First-principles data

Within BEEF-vdW, Ti3MoCo2Si2Ge (space group Pm) is found to have a formation energy of -0.66 eV per atom.

Mn2NiCoCa6O12 (space group R32, #155) was studied in r2SCAN (remark: not the ground state), where its formation energy equals -2.61 eV per atom.

Within r2SCAN, NbW5Ga2 (space group P-4m2) is found to have a formation energy of -0.03 eV per atom.

Within PET-OMat-S (machine-learned potential), Au3AgGeSb3 (space group Pm-3m, #221) is found to have a formation energy of 0.07 eV per atom.